SnPb2O6 (C2/m)
functional: DFT-LDA
remark: doubtful: it includes the strain energy of another functional's geometry
formation energy referenced to the C2/m phases of PbO2 and SnO2: 2.993 meV per atom

ordered Ca2CuSb0.5As0.5Bi (Cm)
functional: HSE06 hybrid DFT
computed energy gap: 0.00 eV

rubidium sodium indium chloride Rb2NaInCl4 (P2/m)
functional: DFT (PBEsol)
S-wave velocity of the polycrystalline material: 1.664 km s⁻¹
Debye temperature from elastic constants: 176.8 K

Mg3TaPd4 intermetallic (P4/mmm)
functional: PET-OMat-S (machine-learned potential)
shear modulus (VRH average): 42.88 GPa
polycrystalline Young's modulus (Hill): 113.5 GPa
elastic stiffness coefficient c11: 153.9 GPa
elastic stiffness coefficient c12: 67.00 GPa
elastic stiffness coefficient c13: 98.01 GPa
elastic stiffness coefficient c33: 134.7 GPa

ordered Sn0.375Si0.125Ge0.5 (Pmm2), external pressure of 1.5 GPa
functional: DFT (PBEsol)
N(E) within ~0.2 eV of E_F: 0.077 states/eV per atom

Sr3CaS4 (Cmmm)
functional: MS0
ΔE_f: -2.35 eV per atom

TiRuAuSn intermetallic (I-4m2)
functional: PET-OMAD-S (machine-learned potential)
shear modulus (VRH average): 50.50 GPa
polycrystalline Young's modulus (Hill): 138.0 GPa
elastic stiffness coefficient c11: 208.0 GPa
elastic stiffness coefficient c12: 174.6 GPa
elastic stiffness coefficient c13: 129.7 GPa
elastic stiffness coefficient c33: 269.8 GPa

Mg2Zn2SnWO8 (C2/m)
functional: r2SCAN meta-GGA
remark: without LO-TO splitting
highest Γ-point phonon frequency: 689 cm⁻¹

zirconium tantalum silicide ZrTaSi (I4/mmm)
functional: r2SCAN meta-GGA
N(E) within ~0.4 eV of E_F: 0.471 states/eV per atom
maximum phonon frequency at Γ (simulation cell): 355.1 cm⁻¹

La2AgIn3 intermetallic (P3m1), external pressure of 4.5 GPa
functional: HISS
computed energy gap: 0.00 eV

PtPd2Ga intermetallic (Fmmm)
functional: DFT-LDA
mean atomic volume: 14.2 Å3/atom

CuGaSeTe (I212121), +0.8% biaxial strain in the (100) plane
functional: PET-OMat-S+D3(BJ) (machine-learned potential)
lowest zone-centre optic mode frequency (negative when imaginary): 48.29 cm⁻¹

barium bismuth selenide BaBiSe3 (Imma)
functional: HSE06 hybrid DFT
ΔE_f: -0.91 eV per atom

scandium gallium nitride Sc2GaN3 (Immm)
functional: DFT (PBEsol)
compression modulus: 213 GPa

ilmenite sodium niobium oxide, -1% (0001) biaxial strain
functional: PBE0
computed energy gap: 6.49 eV
measured: unstrained NaNbO3 (Pbcm): band gap 3.4 eV (photoconductivity)

Y4AuZn2Al intermetallic (R-3m)
functional: DFT (PBEsol)
remark: without LO-TO splitting
highest Γ-point phonon frequency: 249 cm⁻¹

ordered Cs0.5Rb0.5NaTiO3 (Amm2)
functional: HSE06 hybrid DFT
computed energy gap: 5.29 eV

Hf2SiP3 (P-4m2)
functional: MACE-MPA-0 (machine-learned potential)
remark: without LO-TO splitting
highest Γ-point phonon frequency: 284 cm⁻¹

magnesium zinc indium selenide MgZn2In2Se6 (P1)
functional: GLLB-SC
computed minimum direct band gap: 2.146 eV

B19 TiPt, +2% (001) biaxial strain
functional: EAM (force field)
strain-induced change in total energy: 7.782 meV per atom
mean biaxial stress (tension positive): 3.747 GPa

InGa2AlAs4 (Pmm2), +1.6% biaxial strain in the (100) plane
functional: SevenNet-0 (machine-learned potential)
remark: without LO-TO splitting
highest Γ-point phonon frequency: 315 cm⁻¹

NaGaS2 (I-42d)
functional: r2SCAN meta-GGA
m_e*: 0.31 m₀

Cr3Si (Pm-3n), -2% biaxial strain in the (111) plane
functional: DFT (PBEsol)
lowest zone-centre optic mode frequency (negative when imaginary): 221.2 cm⁻¹

LiCuInAlTeS3 (P1)
functional: r2SCAN meta-GGA
ΔE_f: -0.92 eV per atom